formula; functional; remark; electron injection barrier [eV]; hole injection barrier [eV]
orthorhombic ZrGe₂(001)/orthorhombic LaOS(110) Schottky contact; r2SCAN+rVV10 with HSE06 band edges; this method failed a lab check: a barrier's change between two metals on one substrate; 2.32; 0.195
cubic DyH₂(111)/cubic Si(110) Schottky contact; r2SCAN+rVV10 with HSE06 band edges; "this method failed a lab check: a barrier's change between two metals on one substrate; 4f levels left out"; 0.841; 0.275